DFT results

At the BEEF-vdW on rescaled rev-vdW-DF2 geometries level, H absorbed interstitially just under the Al-terminated NiAl(100) surface (10.6 H/nm² adlayer (7 per cell), weakest-bound atom placed in its most stable position 2.15 to 4.3 Å beneath the surface, all others adsorbed) (remark: the same calculation in rev-vdW-DF2 missed its lab check on pure metals) shows a relative energy vs. surface H of 1.01 eV. At the RPBE on rescaled rev-vdW-DF2 geometries level, Mo(111) with subsurface interstitial H (weakest-bound H at 9.7 atoms/nm² (5/cell), most stable subsurface site at depth ≤ 2.15 Å, others still adsorbed) (remark: the same calculation in rev-vdW-DF2 missed its lab check on pure metals) shows a relative energy vs. surface H of 0.92 eV. According to rev-vdW-DF2, Ru(10-10) with subsurface interstitial H (weakest-bound H at 10.1 atoms/nm² (7/cell), most stable subsurface site at depth ≤ 2.15 Å, others still adsorbed) (remark: this method missed its lab check on pure metals) has a relative energy vs. surface H of 0.90 eV. At the RPBE on rescaled rev-vdW-DF2 geometries level, H absorbed interstitially just under the Sc-terminated ScSi(010) surface (axes c < a < b, the most weakly bound atom of an adsorbed layer of 10.3 H atoms/nm² (6 per cell), with the others left on the surface, most stable site up to 2.15 Å deep) (remark: the same calculation in rev-vdW-DF2 missed its lab check on pure metals) shows a relative energy vs. surface H of 0.59 eV. According to r2SCAN+rVV10 on rescaled rev-vdW-DF2 geometries, Cu(100) with subsurface interstitial H (10.2 H/nm² adlayer (6 per cell), weakest-bound atom placed in its most stable position 2.15 to 4.3 Å beneath the surface, all others adsorbed) (remark: the same calculation in rev-vdW-DF2 missed its lab check on pure metals; metastable, as a structure with another adatom moved lies lower; reference state: metastable, as a structure with another adatom moved lies lower) has a relative energy vs. surface H of 0.64 eV.